Simulation summary

Calculations on SrZnSn (P63/mmc) with DFT-r2SCAN yield a bulk modulus of 43 GPa. Calculations on monoclinic CeNi$_2$F$_8$ (C2/m) with r2SCAN+U yield a nearest neighbours (Ni–F) of 2.04 Å and a nearest neighbours (Ce–F) of 2.25 Å. Calculations on Cu₂HgSnTe₂S₂ (Fmm2) with r2SCAN+rVV10 yield a plasma frequency of 0.59 eV, a rms Fermi velocity of 3.00 ×10⁵ m/s, a resistivity times mean free path of 488 ×10⁻¹⁶ Ω m², a lowest plasma frequency of 0.49 eV, a highest plasma frequency of 0.67 eV and a resistivity times mean free path along best axis of 343 ×10⁻¹⁶ Ω m². With DFT-r2SCAN, we obtain for W3NiIr4 (I4/mmm) an electrons per atom (filled shells, W 5d) of 4.9, a band centre from the Fermi level (filled shells, W 5d) of -3.57 eV, an electrons per atom (filled shells, Ni 3d) of 8.8, a band centre from the Fermi level (filled shells, Ni 3d) of -2.00 eV, an electrons per atom (filled shells, Ir 5d) of 7.9 and a band centre from the Fermi level (filled shells, Ir 5d) of -3.84 eV.